Computed values

Al(CH<sub>3</sub>CH)(C<sub>2</sub>H<sub>5</sub>)<sub>2</sub> + NH<sub>3</sub> abstraction channel of the gas-phase Al(C<sub>2</sub>H<sub>5</sub>)<sub>3</sub> + NH<sub>2</sub> reaction | ωB97M-V//ωB97X-D3(BJ) (remark: this method missed its lab check on activation energies; the saddle lies below the separated products) | activation enthalpy at 298 K (from separated reactants, doublet path) -62.8 kJ/mol
gas-phase reaction SbH2Et → SbH3 + C2H4 | ωB97M-V//PBE0-D3(BJ) (remark: not checked against measurements) | activation enthalpy at 298 K (one step) 258.1 kJ/mol | Gibbs energy of activation at 298 K and 1 bar (one step) 257 kJ/mol | Gibbs energy of activation at 500 K and 1 bar (one step) 256 kJ/mol | Gibbs energy of activation at 700 K and 1 bar (one step) 255 kJ/mol
gas-phase insertion Ti(CH3)2Cp2 + SiF2 → Ti(SiF2CH3)(CH3)Cp2 | PBE0-D3(BJ)//ωB97X-D3(BJ) (remark: the same calculation in ωB97M-V missed its lab check on activation energies) | activation enthalpy at 298 K (from separated reactants, singlet path) -9.8 kJ/mol
the gas-phase protolysis Mo(CH2CHCH2)4 + HCOOH → Mo(CH2CHCH2)3(HCOO) + CH3CHCH2 | r²SCAN-D4//ωB97X-D3(BJ) (remark: the same calculation in ωB97M-V missed its lab check on activation energies; part of the path wasn't followed, so the barrier may be higher) | activation enthalpy at 298 K (from separated reactants, singlet path) 80.1 kJ/mol
the gas-phase protolysis VOCl3 + HCOOH → VO(HCOO)Cl2 + HCl | PBE0-D3(BJ)//ωB97X-D3(BJ) (remark: the same calculation in ωB97M-V missed its lab check on activation energies; the saddle lies below the separated products) | activation enthalpy at 298 K (from separated reactants, singlet path) 23.7 kJ/mol
SiHCl<sub>3</sub> + GeH<sub>4</sub> → SiH<sub>2</sub>Cl<sub>2</sub> + GeH<sub>3</sub>Cl (gas-phase ligand exchange) | ωB97M-V//ωB97X-D3(BJ) (remark: not checked against measurements) | activation enthalpy at 298 K (from separated reactants, singlet path) 198.1 kJ/mol
gas-phase reaction HfCp2Cl2 + cyclo[CH2SiH2CH2SiH2] → Hf(CH2SiH2CH2SiH2Cl)Cp2Cl, second reactant: a molecular model of a carbosilane ring of two Si; surface modeled: a low-k organosilicate | PW6B95-D3(BJ)//ωB97X-D3(BJ) (remark: not checked against measurements; another of the model's groups binds in the highest saddle, which may lie too low) | activation enthalpy at 298 K (from separated reactants, singlet path) 118.4 kJ/mol
gas-phase reaction Ru(acac)2(CO) + cyclo[NHSiH2NHSiH2] → RuH(cyclo[NSiH2NHSiH2])(acac)2(CO), second reactant: a molecular model of a silazane ring of two Si; surface modeled: silicon nitride; acac: acetylacetonate | PW6B95-D3(BJ)//ωB97X-D3(BJ) (remark: not checked against measurements; a structure keeps a stray imaginary mode) | activation enthalpy at 298 K (from separated reactants, singlet path) 188.5 kJ/mol
Al(C<sub>2</sub>H<sub>4</sub>)(C<sub>2</sub>H<sub>5</sub>)<sub>2</sub> + NH<sub>3</sub> abstraction channel of the gas-phase Al(C<sub>2</sub>H<sub>5</sub>)<sub>3</sub> + NH<sub>2</sub> reaction | r²SCAN-D4//ωB97X-D3(BJ) (remark: the same calculation in ωB97M-V missed its lab check on activation energies; the saddle lies below the separated products) | activation enthalpy at 298 K (from separated reactants, doublet path) -120.1 kJ/mol
gas-phase formation of Sn(NH<sub>2</sub>)<sub>4</sub> and CH<sub>4</sub> from Sn(CH<sub>3</sub>)(NH<sub>2</sub>)<sub>3</sub> and NH<sub>3</sub> by protonolysis | PBE0-D3(BJ)//ωB97X-D3(BJ) (remark: the same calculation in ωB97M-V missed its lab check on activation energies) | activation enthalpy at 298 K (from separated reactants, singlet path) 139.6 kJ/mol
the gas-phase protolysis SiF4 + CH3C(O)OH → SiF3OC(CH3)(O) + HF | r²SCAN-D4//ωB97X-D3(BJ) (remark: the same calculation in ωB97M-V missed its lab check on activation energies; the saddle lies below the separated products; part of the path wasn't followed, so the barrier may be higher) | activation enthalpy at 298 K (from separated reactants, singlet path) 26.8 kJ/mol
gas-phase protolysis MoH2Cp2 + H2O2 → MoH(OOH)Cp2 + H2 | PBE0-D3(BJ)//ωB97X-D3(BJ) (remark: the same calculation in ωB97M-V missed its lab check on activation energies) | activation enthalpy at 298 K (from separated reactants, singlet path) 192.0 kJ/mol
gas-phase abstraction Rh(MeCp)(chd) + Cl → Rh(cyclo[CH2CHCHCHCHCH])(MeCp) + HCl, chd: 1,3-cyclohexadiene | PBE0-D3(BJ)//ωB97X-D3(BJ) (remark: the same calculation in ωB97M-V missed its lab check on activation energies; the saddle lies below the separated products) | activation enthalpy at 298 K (from separated reactants, doublet path) -91.0 kJ/mol
gas-phase oxidative addition Ru(cod)(CO)2 + H2O → RuH(cod)(OH)(CO)2, cod: 1,5-cyclooctadiene | ωB97M-V//ωB97X-D3(BJ) (remark: this method missed its lab check on activation energies) | activation enthalpy at 298 K (from separated reactants, singlet path) 69.9 kJ/mol
gas-phase H<sub>2</sub> activation by MoI<sub>4</sub> through oxidative addition to yield MoH<sub>2</sub>I<sub>4</sub> | r²SCAN-D4//ωB97X-D3(BJ) (remark: the same calculation in ωB97M-V missed its lab check on activation energies; the saddle lies below the product) | activation enthalpy at 298 K (from separated reactants, singlet path) 99.0 kJ/mol
the gas-phase ligand exchange MoF5 + SiH(CH3)3 → MoHF4 + SiF(CH3)3 | PBE0-D3(BJ)//ωB97X-D3(BJ) (ωB97X-V for some structures) (remark: not checked against measurements) | activation enthalpy at 298 K (from separated reactants, doublet path) 6.8 kJ/mol